First-principles data

Crystal & Symmetry & Case & Functional & Result \\
\hline
SrLaAgCu & F-43m & on the lattice of CaLaAgCu & LDA & near-Fermi-level density of states (DOS, window half-width ≈ 0.2 eV) 0.666 states/eV per atom; average Fermi velocity 4.458 10⁵ m/s \\
ZrAlSb$_{2}$ & Amm2, no. 38 & - & PBEsol & near-Fermi-level density of states (DOS, window half-width ≈ 0.2 eV) 0.301 states/eV per atom; average Fermi velocity 6.487 10⁵ m/s; modulus of rigidity (Hill average) 50.72 GPa; Young's modulus (Voigt–Reuss–Hill average) 127.5 GPa; orientationally averaged unscreened plasma frequency 4.233 eV; ⟨ρλ⟩ (orientational average) 22.19 10⁻¹⁶ Ω m² \\
TaNbV$_{3}$ & Cm, no. 8 & at a pressure of 12 GPa & optB86b-vdW & near-Fermi-level density of states (DOS, window half-width ≈ 0.2 eV) 1.454 states/eV per atom \\
Ti$_{6}$In$_{2}$N & P-3m1, no. 164 & - & vdW-DF2 & near-Fermi-level density of states (DOS, window half-width ≈ 0.2 eV) 1.286 states/eV per atom \\
Rh$_{3}$AuAl$_{4}$ & P4/mmm, no. 123 & - & MS0 & near-Fermi-level density of states (DOS, window half-width ≈ 0.2 eV) 0.249 states/eV per atom \\
Ta$_{2}$CrIr & P4/mmm, no. 123 & - & BLYP & near-Fermi-level density of states (DOS, window half-width ≈ 0.2 eV) 0.744 states/eV per atom; average Fermi velocity 3.670 10⁵ m/s \\
Ag$_{3}$Cu & I4/mmm, no. 139 & - & PBEsol & near-Fermi-level density of states (DOS, window half-width ≈ 0.2 eV) 0.278 states/eV per atom; average Fermi velocity 12.46 10⁵ m/s; modulus of rigidity (Hill average) 33.06 GPa; Young's modulus (Voigt–Reuss–Hill average) 91.32 GPa; C11 146.2 GPa; C12 123.8 GPa \\
Zr$_{2}$AgAuZn$_{2}$ & P-6m2, no. 187 & at a pressure of 2.5 GPa & PBEsol & near-Fermi-level density of states (DOS, window half-width ≈ 0.2 eV) 0.518 states/eV per atom \\
Au$_{2}$In & Cmc2$_{1}$, no. 36 & - & r2SCAN & near-Fermi-level density of states (DOS, window half-width ≈ 0.2 eV) 0.252 states/eV per atom; orientationally averaged unscreened plasma frequency 6.816 eV; ⟨ρλ⟩ (orientational average) 12.93 10⁻¹⁶ Ω m² \\
MgScCu$_{2}$ & Fm-3m, no. 225 & - & PBEsol & near-Fermi-level density of states (DOS, window half-width ≈ 0.2 eV) 0.676 states/eV per atom; average Fermi velocity 4.976 10⁵ m/s; modulus of rigidity (Hill average) 41.03 GPa; Young's modulus (Voigt–Reuss–Hill average) 106.7 GPa; C11 122.7 GPa; C12 71.94 GPa \\
Sc$_{3}$Se$_{2}$S & Immm, no. 71 & - & MS0 & near-Fermi-level density of states (DOS, window half-width ≈ 0.2 eV) 0.502 states/eV per atom \\
LaNiSb$_{2}$ & P4/nmm, no. 129 & -0.5% (110) biaxial strain & PBEsol & near-Fermi-level density of states (DOS, window half-width ≈ 0.2 eV) 0.674 states/eV per atom; strain energy per atom 0.479 meV atom⁻¹; mean in-plane stress σ$_{∥}$ (positive = tensile) -0.684 GPa \\
Mg$_{2}$Pt$_{4}$Pd$_{2}$B & I4/mmm, no. 139 & - & PBEsol & near-Fermi-level density of states (DOS, window half-width ≈ 0.2 eV) 0.516 states/eV per atom; modulus of rigidity (Hill average) 65.42 GPa; Young's modulus (Voigt–Reuss–Hill average) 176.2 GPa; C11 322.1 GPa; C12 133.6 GPa; C13 142.1 GPa \\
TiAlC$_{2}$ & P4/mmm, no. 123 & cell parameters taken from HfAlC$_{2}$ & PBEsol & near-Fermi-level density of states (DOS, window half-width ≈ 0.2 eV) 0.552 states/eV per atom; average Fermi velocity 4.254 10⁵ m/s \\
MgNi$_{5}$ & Cmmm, no. 65 & - & optB88-vdW & near-Fermi-level density of states (DOS, window half-width ≈ 0.2 eV) 1.259 states/eV per atom; spin polarisation in the vicinity of the Fermi level -60.53 %; max. atomic spin moment m$_{s}$ 0.423 Bohr magnetons \\
LaGa3 & Pmmn & - & HSE12s & near-Fermi-level density of states (DOS, window half-width ≈ 0.2 eV) 0.219 states/eV per atom \\